Calculated properties

compound & case & method & remark & log10 of the forward rate constant in s⁻¹ (200 °C) & log10 of the forward rate constant in s⁻¹ (300 °C) & log10 of the forward rate constant in s⁻¹ (400 °C) & log10 of the reaction probability per collision from the gas (300 °C, if the layer doesn't block it) \\
\hline
(CH3)2NNH2* → N(CH3)2* + NH2* on NH/Rh(111) (NH precoverage = 7.9 nm⁻²) & slab cell with a surface area of 1.01 nm² & harmonic transition-state theory on RPBE//rev-vdW-DF2 & the layer rearranges into a higher form than its reference, and a lower one may exist; may be too fast, as any rise to the separated fragments isn't counted & -14.0 & -9.7 & -6.6 & -27.0 \\